compound	case	method	remark	IR intensity per cell summed over both in-plane directions [km/mol]
α-cristobalite SiO2(101) with 4.9 single silanols per nm²	band of the O-H stretch of OH bonded to Hf (the 3rd highest in wavenumber of 3 such; one mode per cell) at the reacting site before the step Hf-O-H* + Hf(NMe2)4 → Hf-O-Hf(NMe2)3* + HNMe2 (earlier: HfCl4 binds at O-H and loses Cl as HCl, then H2O replaces the grafted group's Cl with OH, releasing HCl (three times)), 1.6 nm² cell	DFT (PBEsol)	not checked against measurements; rough, from few k-points	53